- gas-to-solid reaction forming one TaSi$_{2}$(s) from TaF$_{5}$(g) and 13/2 SiH$_{2}$I$_{2}$(g), with 5/4 SiF$_{4}$(g), 13/4 SiI$_{4}$(g) and 13/2 H$_{2}$(g) as by-products: r2SCAN+rVV10//rev-vdW-DF2 (remark: this method missed its lab check, putting depositions too far uphill) ΔE$_{elec}$ of reaction -2.93 eV, free energy change of the reaction at 200 °C, 1 bar of each gas -4.06 eV, free energy change of the reaction at 300 °C, 1 bar of each gas -4.26 eV, free energy change of the reaction at 400 °C, 1 bar of each gas -4.47 eV
- Mo3Si (space group Pm-3n), free-standing 0.43 nm thick (100) film, 3 atomic layers, both faces Mo/Si-terminated: r²SCAN (remark: this method missed its lab check on elements' work functions; magnetic here, unlike the bulk, perhaps spuriously) work function 4.64 eV
- an isolated pair of neutral Sc and Re atoms, lowest electronic state found, head-on collision, by centre-of-mass energy: scalar-relativistic ωB97M-V (remark: not checked against measurements; lacks spin-orbit coupling, which matters here) distance of closest approach at 1 eV 1.779 Å, distance of closest approach at 3 eV 1.659 Å, distance of closest approach at 10 eV 1.482 Å, distance of closest approach at 30 eV 1.291 Å, distance of closest approach at 100 eV 1.055 Å
- an isolated pair of neutral H and Y atoms, lowest electronic state found, head-on collision, by centre-of-mass energy: scalar-relativistic Hartree-Fock (remark: not checked against measurements) distance of closest approach at 1 eV 1.342 Å, distance of closest approach at 3 eV 1.226 Å, distance of closest approach at 10 eV 1.005 Å, distance of closest approach at 30 eV 0.763 Å, distance of closest approach at 100 eV 0.521 Å, distance of closest approach at 300 eV 0.3266 Å
- 4H-SiC (space group P6$_{3}$mc, No. 186), Zn substituting for Si, 4H crystal, hexagonal (h) silicon lattice site, Q = -1, electron spin 1/2, roughly Cs defect geometry: PBEsol on HSE06 geometries (remark: a mean over unlike nuclei or directions) total net spin on carbon atoms 0.84 electrons, total net spin on silicon atoms 0.08 electrons, total net spin on zinc atoms 0.08 electrons
- A-type La$_{2}$O$_{3}$, vacancy on the La sublattice, total magnetic moment 1 μB for q = -2 and 0 μB for q = -3: DD-r2SCAN (remark: one charge is never the lowest (negative U); such values missed their lab check) effective vibrational energy ħΩ of the charge -2 state along the -2/-3 configuration coordinate 22 meV, Franck–Condon relaxation energy in charge state -3 after a vertical transition from charge state -2 1.42 eV, Huang–Rhys S of the final charge state -3 after a vertical transition at the geometry of charge state -2 50, effective vibrational energy ħΩ of the charge -3 state along the -2/-3 configuration coordinate 25 meV, free-to-bound emission linewidth at 0 K (electron capture in charge state -2) 0.53 eV
- amorphous ternary oxide containing indium and gallium in a mole ratio of 2 to 1, O atom (bonded to 3 In; 3.09 Å from the defect) at an O vacancy (charge 0; the missing O was bonded to 1 In and 2 Ga; nearest metals Ga at 2.0 Å, In at 2.1 Å, Ga at 2.3 Å, In at 2.4 Å and In at 3.2 Å): r²SCAN (remark: such values missed their lab check; a learned potential made the glass) ¹⁷O quadrupole coupling constant (C_Q) 4.30 MHz, asymmetry parameter of the nuclear quadrupole interaction 0.78
- Ge, Li interstitial defect, defects of charge +1 at 1 × 10²⁰ cm⁻³, no scattering by free electrons or holes: r2SCAN + T-matrix and Boltzmann transport (remark: this method missed its lab check on dopants that give free carriers) κ$_{lat}$ at 300 K with defect-induced IFC changes alone (defect mass set to zero) 54.4 W/mK
- Si(100)-(2×1), with one H on each dimer atom, etch step (*Si)2(*SiH)Si(OCH3) + H2O(g) → (*Si)2Si(OCH3)(OH) + *SiH2 (H2O breaking the Si-Si dimer bond), 1.18 nm² cell: r2SCAN+rVV10 Si-O distance at the transition state (a bond that the reaction forms) 1.94 Å, Si-H distance at the transition state (a bond that the reaction forms) 2.19 Å, scissile O–H bond length in the transition structure 1.01 Å, TS bond distance of the Si–Si bond cleaved in the reaction 3.13 Å, lower bound on the wavenumber of the unstable (imaginary) mode at the TS 227 cm-1
- surface reaction cyclo[C(CH$_{2}$CH$_{3}$)(SiH)CHCHCHCH](ads) → EtCp(ads) + SiH(ads) on NiSi(111) with mixed Ni/Si termination: optB88-vdW//rev-vdW-DF2 (remark: not checked against measurements; the surface itself rearranges) reaction energy at infinite separation of the adsorbed species -0.90 eV
- InGaZnO$_{4}$ (space group P2/m, No. 10), In on the Zn site, Ga and Zn ordered in rows, charge +1, atom: O with 2 Ga at 1.94 to 1.95 Å, 1 Zn at 2.07 Å and 1 In at 2.25 Å, 2.2 Å from the defect: r²SCAN ground-state Bader charge of O -1.30 e, change in O Bader charge relative to the perfect crystal 0.00 e
- amorphous TiO2 with 4.1 OH per nm², reaction [C4H9O3P]H* + Ru(EtCp)2 → [C4H9O3P]Ru(EtCp)* + EtCpH (Ru(EtCp)2 = bis(ethylcyclopentadienyl)ruthenium) at a full inhibitor layer of butylphosphonic acid (bound by BuPO3H2 + OH* → PC4H10O3* + H2O; 3.4 per nm²), 1.46 nm² cell, gas at 10 Pa: transition-state theory on optB88-vdW//r2SCAN+rVV10 (remark: not checked against measurements; one patch of a glass that a learned potential made; with estimated vibrations) Arrhenius activation energy referenced to the adsorbed state at 250 °C 2.64 eV, log10 of the forward rate constant from the adsorbed state (s⁻¹) at 250 °C -12.7, log10 k$_{r}$ (reverse reaction, k$_{r}$ in s⁻¹) at 250 °C -1.0, E$_{a}$,des of the gaseous product at 250 °C (Arrhenius) 1.46 eV, decadic logarithm of the rate constant for release of the gaseous product from the surface in s⁻¹ at 250 °C 2.0, log10 of the fraction of impinging molecules that react at 250 °C -20.6
- gas-phase dissociative electron attachment e⁻ + Te2 → Te⁻ + Te, parent molecule: ditellurium: ωB97M-V//ωB97X-D3(BJ) (remark: not checked against measurements) thermodynamic threshold energy at 0 K 0.25 eV
- gas-phase reaction MoF6 + H2 → MoHF5 + HF: ωB97M(2)//PBE0-D3(BJ) (remark: not checked against measurements) ΔH‡ (298 K), one step, relative to separated reactants 175.1 kJ mol⁻¹
- amorphous Ta$_{2}$O$_{5}$ with 4.7 OH per 100 Å² of surface, reaction [C5H7O2]* + MoCl5 → Cl* + [C5H7O2]MoCl4* at a full inhibitor layer of acetylacetone (enol) (bound by Hacac + OH* → C5H7O2* + H2O; 3.1 per nm²), 1.27 nm² supercell: HSE06-D3(BJ)//r2SCAN+rVV10 (remark: not checked against measurements; in the adsorbed product the ligand only bridges to the surface; one patch of a glass that a learned potential made; the slab has a lower form) reaction energy to the adsorbed products, relative to the separated reactants -0.65 eV
- methylated a-SiO$_{2}$ representing SiOCH, with surface densities of 2.8 nm⁻² for Si-CH$_{3}$ and 1.4 nm⁻² for OH, reaction O-H* + Ru(dmpd)2 → O-Ru(dmpd)* + Hdmpd (Ru(dmpd)2 = bis(2,4-dimethylpentadienyl)ruthenium) at a full inhibitor layer of acetic acid (bound by AcOH + OH* → C2H3O2* + H2O; 0.7 per nm²), in-plane cell area 1.45 nm², pressure of the gas 10 Pa: transition-state theory on optB88-vdW//r2SCAN+rVV10 (remark: not checked against measurements; a higher saddle may lie on the way; from a constrained structure, not a true saddle; one patch of a glass that a learned potential made; the slab may have a lower form; the true top may be higher; with estimated vibrations) Arrhenius activation energy referenced to the adsorbed state at 250 °C 2.54 eV, log10 of the forward rate constant from the adsorbed state (s⁻¹) at 250 °C -10.1, log10 k$_{r}$ (reverse reaction, k$_{r}$ in s⁻¹) at 250 °C 10.1, log10 of the fraction of impinging molecules that react at 250 °C -22.1
- AlH$_{2}$(acac)(ads) on Ru(0001), acac: acetylacetonate: detailed balance with unit sticking on RPBE//rev-vdW-DF2 (remark: the same calculation in rev-vdW-DF2 missed its lab check on binding energies) log10 k$_{des}$ (s⁻¹) at 200 °C -4.2, log10 k$_{des}$ (s⁻¹) at 300 °C -0.4, log10 k$_{des}$ (s⁻¹) at 400 °C 2.3
- orthorhombic antipolar ZrO$_{2}$ (space group No. 61, Pbca) containing silicon on 6.25% of its cation sites, epitaxial constraint: polar phase (111), biaxial strain 0%, orientation of lowest energy for this phase, 1 SQS, Zr$_{30}$Si$_{2}$O$_{64}$: r2SCAN+rVV10 (remark: not checked against measurements) minimum pseudocubic lattice parameter 5.040 Å, intermediate pseudo-cubic cell parameter 5.076 Å, long-axis lattice parameter of the pseudocubic cell 5.233 Å
- a free-standing (011) film of 8 cation layers cut from polar orthorhombic (Pca21) HfO2, polar axis c, with 3 NH3 taken up on each face per 37 Å² cell: r2SCAN+rVV10 (remark: not checked against measurements; some molecules are loosely bound and turn easily; sensitive to the arrangement of H) vacuum level difference between the polar faces (positive minus negative) -1.18 eV
- M-phase (P21/c) Hf$_{0.5}$Zr$_{0.5}$O$_{2}$ (-101) film with 8 layers of metal ions and vacuum on both sides, alternating Hf and Zr planes, bare surfaces: r2SCAN+rVV10 (remark: not checked against measurements) average metal–oxygen bond distance for surface O bonded to 2 cations 2.00 Å, average q$_{Bader}$ of surface O bound to 2 cations -1.29 e, average metal–oxygen bond distance for surface O bonded to 3 cations 2.10 Å, average q$_{Bader}$ of surface O bound to 3 cations -1.30 e
- amorphous multicomponent oxide with In, Ga and Zn cations in a mole ratio of 5:1:3, O atom (bonded to 1 In, 1 Ga and 2 Zn at 1.99 to 2.10 Å), defect-free, melt-quenched sample 3: r2SCAN with semicore states (remark: such values missed their lab check; a learned potential made the glass; the sign means little, as η is near 1) ¹⁷O quadrupole coupling constant (C_Q) 2.20 MHz
- monoclinic ZrO$_{2}$, Zr interstitial, most stable geometry for each charge state: DD-r2SCAN (remark: the supercell may bias an open shell's anisotropy; not checked against measurements) lowest principal value of the elastic dipole tensor for q = +3, E$_{F}$ = E$_{VBM}$ (positive = expansive) 13.1 eV, second-largest principal value of the elastic dipole tensor P$_{ij}$ at q = +3 with the Fermi level at the valence band edge (positive sign for expansion) 25.9 eV, largest eigenvalue of the defect force-dipole tensor at charge +3, with the Fermi level at the valence band edge (positive when the defect expands the lattice) 29.6 eV
- AlN, Y substituting for Al, uncharged defects, concentration 1×10^20 cm^-3: PBEsol (partly with r2SCAN force constants) + T-matrix and Boltzmann transport (remark: the same calculation in r2SCAN missed its lab check) mean inverse phonon lifetime at 2 THz from defect-induced force-constant changes alone 0.87 ns⁻¹, mean inverse phonon lifetime at 3 THz from defect-induced force-constant changes alone 5.9 ns⁻¹, mean inverse phonon lifetime at 4 THz from defect-induced force-constant changes alone 33 ns⁻¹, mean inverse phonon lifetime at 6 THz from defect-induced force-constant changes alone 160 ns⁻¹, mean inverse phonon lifetime at 8 THz from defect-induced force-constant changes alone 76 ns⁻¹, mean inverse phonon lifetime at 12 THz from defect-induced force-constant changes alone 21 ns⁻¹
- an isolated pair of neutral Li and Mg atoms, lowest electronic state found, relative to the separate atoms: scalar-relativistic MP2 (remark: not checked against measurements) pair interaction energy at an interatomic distance of 0.05 Å 7509.4 eV, pair interaction energy at an interatomic distance of 0.07 Å 4827.7 eV, pair interaction energy at an interatomic distance of 0.1 Å 2909.2 eV, pair interaction energy at an interatomic distance of 0.125 Å 2056.9 eV, pair interaction energy at an interatomic distance of 0.15 Å 1516.6 eV, pair interaction energy at an interatomic distance of 0.2 Å 901.1 eV